DFT results

At the PBEsol level, tetragonal Ba2 O6 Sn1 Zr1 in P4/mmm, #123 (-0.5% uniaxial strain along [100]) shows an average electron effective mass of 0.31 mₑ.

At the LDA level, tetragonal Sr2MgMoO6 (remark: doubtful: it includes the strain energy of another functional's geometry) shows a formation enthalpy of -3.05 eV/atom.